{"formula": "Bi2Sb2SeTe5", "case": "point defect V_Te^{0} (next to 2 Bi and 1 Sb) in a sheet, 20-atom cell", "xc": "DFT-LDA", "remark": "doubtful", "conduction band minimum below the vacuum level [eV]": 4.6}
{"formula": "titanium orthosilicate", "sg": "Cmmm", "case": "(100)-oriented surface, 9.4 Å film", "xc": "GGA-PBE", "conduction band minimum below the vacuum level [eV]": 6.8}
{"formula": "InGaS3", "sg": "C2/m", "case": "(110)-oriented surface, 11.0 Å film", "xc": "DFT-LDA", "conduction band minimum below the vacuum level [eV]": 5.5}
{"formula": "MgCdSe2", "sg": "I-42d", "case": "(110) surface, 4.2 Å film", "xc": "r²SCAN", "conduction band minimum below the vacuum level [eV]": 3.4}
{"formula": "ScSbSe2Te", "sg": "R3m", "case": "sheet, 1 layer", "xc": "DFT-LDA", "remark": "doubtful", "conduction band minimum below the vacuum level [eV]": 4.3}
{"formula": "zinc germanium nitride", "sg": "P2_1/c", "case": "(010)-oriented surface, 15.9 Å film", "xc": "GGA-PBEsol", "conduction band minimum below the vacuum level [eV]": 4.3}
{"formula": "GaAlO3", "sg": "R-3", "case": "(0001)-oriented surface, 13.4 Å film", "xc": "GGA-PBE", "conduction band minimum below the vacuum level [eV]": 3.0}
{"formula": "InAl3N4", "sg": "P3m1", "case": "(11-20)-oriented surface, 6.4 Å film", "xc": "GGA-PBEsol", "conduction band minimum below the vacuum level [eV]": 4.0}
{"formula": "2H-WSSe", "case": "freestanding sheet, 3 layers", "xc": "vdW-DF-cx", "remark": "doubtful", "conduction band minimum below the vacuum level [eV]": 3.5}
{"formula": "hafnium silicate", "sg": "Cmmm", "case": "(010)-oriented surface, 6.6 Å film", "xc": "GGA-PBEsol", "conduction band minimum below the vacuum level [eV]": 5.3}
{"formula": "α-tin monoxide", "sg": "P4/nmm", "case": "freestanding sheet, 4 layers", "xc": "DFT-LDA", "conduction band minimum below the vacuum level [eV]": 4.2, "observed": "SnO (P4/nmm): electron affinity 3.8 eV (printed film about 4 nm thick, UPS)"}
{"formula": "wurtzite GaP", "sg": "P63mc", "case": "(10-10) surface, 9.9 Å film", "xc": "HSE06@PBE", "conduction band minimum below the vacuum level [eV]": 3.5, "observed": "GaP (F-43m): electron affinity 4 eV (300 K)"}